{"formula": "C-type scandium(III) oxide", "case": "diffusion of interstitial Cl, path: the lowest for long-range travel, charge +1", "xc": "r²SCAN", "remark": "a rival form or path lies close; not checked against measurements", "migration barrier at a hydrostatic volumetric strain of -1.5% [eV]": 1.754, "migration barrier at a hydrostatic volumetric strain of +1.5% [eV]": 1.900, "lowest migration barrier over all orientations under +2% biaxial strain in the (001) plane [eV]": 1.832, "minimum hopping barrier among orientations at ε = -1% under uniaxial stress σ ∥ [110] [eV]": 1.810, "minimum hopping barrier among orientations at ε = +1% under uniaxial stress σ ∥ [110] [eV]": 1.814}
{"formula": "rhombohedral lanthanum aluminum oxide", "case": "diffusion of interstitial In, path: the lowest for long-range travel within one plane, charge +1", "xc": "r²SCAN", "remark": "rough, as the host's stress is far from linear; depends on the cell's size; a rival form or path lies close; not checked against measurements", "migration barrier at a hydrostatic volumetric strain of -1.5% [eV]": 1.222, "migration barrier at a hydrostatic volumetric strain of +1.5% [eV]": 0.993, "migration energy at +2% biaxial strain in the (001) plane [eV]": 0.588}
{"formula": "θ-aluminium oxide", "case": "Cl–vacancy pair moving on the O sublattice, path: the lowest for long-range travel along one line, charge +1", "xc": "r²SCAN", "remark": "a rival form or path lies close; a doubtful electronic state; not checked against measurements", "migration barrier at a hydrostatic volumetric strain of -1.5% [eV]": 4.436, "migration barrier at a hydrostatic volumetric strain of +1.5% [eV]": 4.361, "migration energy at -2% biaxial strain in the (001) plane [eV]": 4.424, "migration energy at +2% biaxial strain in the (001) plane [eV]": 4.393, "migration energy at -1% strain under uniaxial stress along [100] [eV]": 4.276, "migration energy at +1% strain under uniaxial stress along [100] [eV]": 4.534}
{"formula": "zincblende gallium(III) phosphide", "sg": "#216", "case": "diffusion of interstitial vanadium, path: the lowest for long-range travel, charge 0", "xc": "r²SCAN", "remark": "not checked against measurements", "migration barrier at a hydrostatic volumetric strain of -1.5% [eV]": 0.966, "migration barrier at a hydrostatic volumetric strain of +1.5% [eV]": 0.819, "lowest migration barrier over all orientations under -2% biaxial strain in the (001) plane [eV]": 1.003, "lowest migration barrier over all orientations under +2% biaxial strain in the (001) plane [eV]": 0.779, "minimum hopping barrier among orientations at ε = -1% under uniaxial stress σ ∥ [110] [eV]": 0.902, "minimum hopping barrier among orientations at ε = +1% under uniaxial stress σ ∥ [110] [eV]": 0.851}
{"formula": "rocksalt titanium mononitride", "sg": "#225", "case": "Mn–vacancy pair moving on the Ti sublattice, path: the lowest for long-range travel", "xc": "GGA-PBEsol", "remark": "a rival form or path lies close; it may have changed its form; not checked against measurements", "migration barrier at a hydrostatic volumetric strain of -1.5% [eV]": 3.543, "minimum hopping barrier among orientations at ε = -1% under uniaxial stress σ ∥ [100] [eV]": 3.401, "minimum hopping barrier among orientations at ε = +1% under uniaxial stress σ ∥ [100] [eV]": 3.187}